{"compound": "Σ31 (651)[-111] symmetric tilt grain boundary in bcc W", "method": "PBEsol", "remark": "not checked against measurements", "work of separation into two free surfaces [J/m^2]": 5.26}
{"compound": "Σ = 57 (227)/[1-10] symmetrical tilt boundary in BCC molybdenum", "method": "RPBE", "remark": "not checked against measurements; the work of separation may be too high; may not be converged", "work of separation into two free surfaces [J/m^2]": 3.87}